First-principles data

Formula & Space group & Case & Functional & Result & measured \\
\hline
beta-NaFeO2-type MgN$_2$Si & - & P = 6 GPa & HSE06 & calculated band-gap energy 5.9 eV & MgN2Si (Pna21) at ambient pressure: band gap = 5.6 eV (X-ray emission and absorption) \\
Pd$_4$TaV$_3$ & P-1, no. 2 & - & PET-OMAD-S (machine-learned potential) & isotropic shear modulus μ (Hill approximation) 51.94 GPa; modulus of elasticity (Hill average) 143.6 GPa; highest Γ-point phonon frequency of the simulation cell 281.3 cm-1; Poisson's ratio (Voigt–Reuss–Hill average) 0.383; polycrystalline P-wave velocity 5.003 km s⁻¹; S-wave velocity of the polycrystalline material 2.182 km s⁻¹ & - \\